DFT results

ordered Mg$_{0.75}$Cd$_{0.25}$Se in Cmmm, #65 was studied in r2SCAN (remark: without LO-TO splitting), where its highest Γ-point phonon frequency equals 303 1/cm.
SrMgCo$_2$Si$_2$ (strontium magnesium cobalt silicide) in P-3m1, #164 was studied in PET-OMat-S (machine-learned potential) (remark: without LO-TO splitting), where its highest Γ-point phonon frequency equals 376 1/cm.
Sc2Sn in P63/mmc was studied in HSE06 (remark: without LO-TO splitting), where its highest Γ-point phonon frequency equals 247 1/cm.
Ag$_2$ScBO$_4$ in I-4, #82 (strained +3.6% in shear between [100] and [001]) was studied in PBEsol (remark: without LO-TO splitting), where its highest Γ-point phonon frequency equals 846 1/cm.
Within HSE06, RuRh$_3$Al$_4$ intermetallic in P4/mmm, #123 (remark: without LO-TO splitting) is found to have a highest Γ-point phonon frequency of 431 1/cm.
Lu$_4$Au$_3$Li intermetallic in P4/mmm, #123 was studied in HSE06 (remark: without LO-TO splitting), where its highest Γ-point phonon frequency equals 336 1/cm.
Within HSE06, HfTi$_2$N$_2$ (hafnium titanium nitride) in Immm, #71 (remark: without LO-TO splitting) is found to have a highest Γ-point phonon frequency of 627 1/cm.
BaYBS4 in C2/m was studied in r2SCAN (remark: without LO-TO splitting), where its highest Γ-point phonon frequency equals 894 1/cm.
C in Fd-3m was studied in r2SCAN (remark: without LO-TO splitting), where its highest Γ-point phonon frequency equals 1323 1/cm. Experiment gives it a highest zone-centre phonon of 1332 cm⁻¹ (diamond, single crystal, T2g, Raman).
Within PET-OMat-S (machine-learned potential), Fe$_2$Co$_2$PtNi intermetallic in P4/mmm, #123 (remark: without LO-TO splitting) is found to have a highest Γ-point phonon frequency of 274 1/cm.
CdZrNi$_2$ intermetallic in P4/mmm, #123 was studied in GAM (remark: without LO-TO splitting), where its highest Γ-point phonon frequency equals 219 1/cm.
Within PBEsol, ordered ZnSe$_{0.5}$Te$_{0.5}$ in R3m, #160 (+3% equibiaxial strain in (0001), other strain components zero) (remark: without LO-TO splitting) is found to have a highest Γ-point phonon frequency of 201 1/cm.